Calculated properties

Formula, Symmetry, Case, Theory, Remark, HSE06 hole DOS mass [m₀]
BaAs2P, "C2/m, No. 12", carriers: holes, "HSE06 with spin-orbit coupling where it matters, at 300 K", -, 0.54
ordered Mg0.25Hg0.5Cd0.25Se, "I-42m, No. 121", -, "HSE06 with spin-orbit coupling where it matters, at 300 K", -, 0.81
HgZn2Se2S, Cmc21, -, "HSE06 with spin-orbit coupling where it matters, at 300 K", -, 0.70
Zn2Ge2AsP3, C2, -, "HSE06 with spin-orbit coupling where it matters, at 300 K", -, 0.41
Bi2In4S9, "P21/m, No. 11", -, "HSE06 with spin-orbit coupling where it matters, at 300 K", -, 3.00
chalcopyrite BeGeP2, -, -, "HSE06 with spin-orbit coupling where it matters, at 300 K", -, 0.62
Ni7SnGe12O32, "Cm, No. 8", carriers: holes, "HSE06 with spin-orbit coupling where it matters, at 300 K", without spin-orbit coupling, 3.21
ZnAl2GeN4, "Pmn21, No. 31", -, "HSE06 with spin-orbit coupling where it matters, at 300 K", -, 2.68
Ca4HfN4, "P-1, No. 2", -, "HSE06 with spin-orbit coupling where it matters, at 300 K", -, 2.98
BaTbAgS3, "C2/m, No. 12", -, "HSE06 with spin-orbit coupling where it matters, at 300 K", without spin-orbit coupling, 1.17
ScInO3, "R-3, No. 148", carriers: holes, "HSE06 with spin-orbit coupling where it matters, at 300 K", -, 9.15
ordered GaAs0.25P0.75, "P-43m, No. 215", -, "HSE06 with spin-orbit coupling where it matters, at 300 K", -, 0.74
Ag2HgGeTe3S, P1, carriers: holes, "HSE06 with spin-orbit coupling where it matters, at 300 K", -, 0.48
Ba3Ag2S4, "C2/m, No. 12", -, "HSE06 with spin-orbit coupling where it matters, at 300 K", -, 2.30
ordered Mg0.6Hg0.4S, "I-4m2, No. 119", -, "HSE06 with spin-orbit coupling where it matters, at 300 K", -, 2.77
Cu4CdZnGe2S8, P-42m, -, "HSE06 with spin-orbit coupling where it matters, at 300 K", -, 1.30